Simulation summary

DyNi2Si [Pnma, orthorhombic] (NSP calculation) was studied in r2SCAN, where its D_calc equals 8.57 g/cm^3 and its DOS at the Fermi level equals 0.437 per eV per atom.
CaBeO2 [I-42d, tetragonal] was studied in r²SCAN+rVV10, where its D_calc equals 3.37 g/cm^3, its energy relative to competing phases equals 185 meV/atom and its energy of cohesion equals 5.92 eV atom⁻¹.
CuHg2AlTe4 [I-42m] was studied in r²SCAN+rVV10, where its D_calc equals 6.79 g/cm^3, its energy relative to competing phases equals 7 meV/atom and its energy of cohesion equals 2.69 eV atom⁻¹.
When Bi2O3 (P21/c) is measured, the cohesive energy is 3.61 eV per atom (heats of formation). When Bi2O3 (bismite, P21/c) is measured, the density is 9200 kg/m³ (298 K). Within r2SCAN, HP-bismuth oxide [P31c, trigonal] is found to have a D_calc of 9.64 g/cm^3, an energy relative to competing phases of 35 meV/atom and an energy of cohesion of 3.87 eV atom⁻¹.
Within r2SCAN, PdZnP [Pnma, orthorhombic] is found to have a D_calc of 7.40 g/cm^3, an energy relative to competing phases of 223 meV/atom, an energy of cohesion of 3.27 eV atom⁻¹ and a DOS at the Fermi level of 0.37 per eV per atom.
Mo2N3 [P-3m1, trigonal] was studied in r²SCAN+rVV10, where its D_calc equals 8.08 g/cm^3, its energy of cohesion equals 5.72 eV atom⁻¹ and its DOS at the Fermi level equals 0.287 per eV per atom.
Within r2SCAN, Mg5Cu3Sb5 [Imm2, orthorhombic] is found to have a D_calc of 5.41 g/cm^3, an energy of cohesion of 2.87 eV atom⁻¹ and a DOS at the Fermi level of 0.307 per eV per atom.
Within r²SCAN+rVV10, Ba2Mg2Bi2O [I4/mmm, tetragonal] is found to have a D_calc of 6.42 g/cm^3, an energy relative to competing phases of 218 meV/atom and an energy of cohesion of 3.67 eV atom⁻¹.
Measurements on Zr3Al (Pm-3m) find a density of 5.971 g/cm³ (X-ray density). Within PBE, Zr3Al [Pm-3m, cubic] is found to have a D_calc of 5.94 g/cm^3, an energy relative to competing phases of -31 meV/atom, an energy of cohesion of 5.81 eV atom⁻¹ and a DOS at the Fermi level of 0.71 per eV per atom.
KErBr4 [P2/c, monoclinic] was studied in r2SCAN, where its D_calc equals 3.93 g/cm^3 and its energy relative to competing phases equals 21 meV/atom.
Within r²SCAN+rVV10, SrAuSb [P63/mmc, hexagonal] is found to have a D_calc of 8.12 g/cm^3, an energy relative to competing phases of -133 meV/atom, an energy of cohesion of 3.85 eV atom⁻¹ and a DOS at the Fermi level of 0.03 per eV per atom.
In experiments on PtB (P63/mmc), the density is 17.25 g/cm³ (hexagonal, theoretical density). Within r²SCAN+rVV10, platinum monoboride [P63/mmc, hexagonal] is found to have a D_calc of 15.66 g/cm^3, an energy relative to competing phases of 268 meV/atom, an energy of cohesion of 6.15 eV atom⁻¹ and a DOS at the Fermi level of 0.43 per eV per atom.
Within r²SCAN+rVV10, KLi2TaTe4 [I-42m, tetragonal] is found to have a D_calc of 4.90 g/cm^3, an energy relative to competing phases of 100 meV/atom and an energy of cohesion of 3.58 eV atom⁻¹.
PdGa2 [Fm-3m, cubic] was studied in r2SCAN, where its D_calc equals 7.87 g/cm^3, its energy of cohesion equals 3.70 eV atom⁻¹ and its DOS at the Fermi level equals 0.351 per eV per atom.
Within r2SCAN, BaCa(OCN)4 [I-4] is found to have a D_calc of 2.40 g/cm^3 and an energy of cohesion of 5.82 eV atom⁻¹.
NaPdH [I4/mmm, tetragonal] was studied in r2SCAN, where its D_calc equals 4.95 g/cm^3, its energy relative to competing phases equals 40 meV/atom, its energy of cohesion equals 2.73 eV atom⁻¹ and its DOS at the Fermi level equals 0.09 per eV per atom.
Within PBE, Heusler Ni2ZnGe is found to have a D_calc of 8.62 g/cm^3, an energy relative to competing phases of 53 meV/atom, an energy of cohesion of 3.81 eV atom⁻¹ and a DOS at the Fermi level of 0.52 per eV per atom.
BaHfN2 [P4/nmm] was studied in r2SCAN, where its D_calc equals 7.97 g/cm^3, its energy relative to competing phases equals -115 meV/atom and its energy of cohesion equals 6.07 eV atom⁻¹.
Rb2B9C2N7 [Amm2] was studied in r2SCAN, where its D_calc equals 2.24 g/cm^3, its energy relative to competing phases equals -62 meV/atom and its energy of cohesion equals 6.35 eV atom⁻¹.
SrPbTi2O6 [R3] was studied in r2SCAN, where its D_calc equals 6.60 g/cm^3, its energy relative to competing phases equals 9 meV/atom and its energy of cohesion equals 6.09 eV atom⁻¹.
EuTiN2 [Pmmn, orthorhombic] was studied in r2SCAN, where its D_calc equals 6.85 g/cm^3, its energy relative to competing phases equals -138 meV/atom, its energy of cohesion equals 5.77 eV atom⁻¹ and its DOS at the Fermi level equals 0.26 per eV per atom.
Ho3Ir3Ga8 [Immm, orthorhombic] was studied in r2SCAN, where its D_calc equals 10.91 g/cm^3, its energy relative to competing phases equals 60 meV/atom and its DOS at the Fermi level equals 0.43 per eV per atom.
Within r2SCAN, low-temperature LaIr2Si2 is found to have a D_calc of 10.90 g/cm^3, an energy of cohesion of 6.63 eV atom⁻¹ and a DOS at the Fermi level of 0.31 per eV per atom.
Within r2SCAN, TiW2Cu [P4/nmm, tetragonal] is found to have a D_calc of 13.36 g/cm^3, an energy relative to competing phases of -5 meV/atom, an energy of cohesion of 6.24 eV atom⁻¹ and a DOS at the Fermi level of 0.37 per eV per atom.